First-principles data

compound & space group & system & functional & −ΔE$_{rxn}$ for N$_{2}$ uptake [eV per molecule] & first-step N$_{2}$ uptake by mass [%] & −ΔE$_{rxn}$ for O$_{2}$ uptake [eV per molecule] & first-step O$_{2}$ uptake by mass [%] \\
\hline
Er$_{5}$Pd$_{2}$Au & P4/ncc, #130 & species: N2 O2 & r²SCAN & 8.16 & 1.1 & 13.12 & 1.9 \\